Calculations on C22H12N2O2S [P-1] (at 0.5 GPa) with HSE06+D3(BJ) yield a calculated E_gap of 1.48 eV.